Computed values

formula & symmetry & system & functional & remark & result \\
\hline
rhombohedral potassium indium chloride (KInCl₃) & R3, rhombohedral & (0001)-plane biaxial strain: -1% & r2SCAN meta-GGA & without LO-TO splitting & ω_max(Γ) 261 1/cm \\
trigonal Cd5 Mg1 S4 Te2 & P3m1, trigonal & - & MACE-MPA-0 (machine-learned potential) & without LO-TO splitting & ω_max(Γ) 310 1/cm \\
RbNaBr2 & P4/nmm & - & HSE06 hybrid DFT & - & density 2.949 g/cc; average distance from each atom to its closest neighbor 2.948 Å; length of lattice vector a 5.385 Å; c lattice constant 10.42 Å; mean Na–neighbor distance (5 nearest neighbors) 2.836 Å \\
Pb3Zn3Te5Se & Cm & - & vdW-DF2 & - & average volume per atom 38.9 Å^3/atom \\
SnGe5Si2 & I-4 & - & PET-OMAD-S (machine-learned potential) & - & formation energy per atom 0.03 eV per atom \\
Be3Hg2ZnS6 & P3m1 & -1.2% biaxial strain in the (0001) plane & HSE06 hybrid DFT & - & calculated smallest valence-to-conduction band gap at the same k-point 0.953 eV \\
rhombohedral In5 N4 Sb1 & R3m, rhombohedral & - & r2SCAN meta-GGA & - & average volume per atom 18.7 Å^3/atom \\
rhombohedral lead tin telluride (PbSn₄Te₅) & R3̄m, rhombohedral & - & vdW-DF2 & - & formation energy per atom -0.34 eV per atom \\
Sc3S & Cmcm & - & r2SCAN meta-GGA & - & density 3.450 g/cc; average distance from each atom to its closest neighbor 2.677 Å; length of lattice vector a 3.526 Å; b-axis lattice constant 10.96 Å; c lattice constant 8.319 Å; average S-site bond length (8 nearest neighbors) 2.708 Å \\
ScGaAl & P4/nmm & - & r2SCAN meta-GGA & - & phonon-induced electrical resistivity parallel to the basal plane at room temperature 20.63 μΩ cm; phonon-limited resistivity along the c axis at room temperature 36.14 μΩ cm; e-ph coupling constant 0.354; electronic mean free path ℓ at room temperature 5.692 nm \\
CaFeOS & P21 & - & DFT (PBEsol) & - & Debye temperature from elastic constants 379.1 K \\
tetragonal Al5 As3 P2 & I4̄m2, tetragonal & (110)-plane biaxial strain: -2% & r2SCAN meta-GGA & without LO-TO splitting & ω_max(Γ) 457 1/cm \\
cubic iron ruthenium silicide (Fe₃RuSi₄) & Im3̄m, cubic & - & r2SCAN meta-GGA & - & transverse sound velocity vt of the polycrystalline aggregate 4.084 km/s; Debye temperature from elastic constants 614.0 K \\
orthorhombic intermetallic HfTi₂In & Pmmm, orthorhombic & - & DFT-LDA & - & density of electronic states g(E) within roughly 0.2 eV on either side of the Fermi level 1.254 states/eV per atom; avg. Fermi velocity vF 2.312 10⁵ m/s \\
trigonal yttrium zinc germanide (YZn₂Ge₂) & P3̄m1, trigonal & - & DFT (PBEsol) & - & ρλ along the c-axis 12.66 10⁻¹⁶ Ω m² \\
monoclinic intermetallic Ag₂Al₅ & C2/m, monoclinic & - & EAM (force field) & - & lowest zone-center optical phonon frequency (negative if imaginary) 80.06 1/cm \\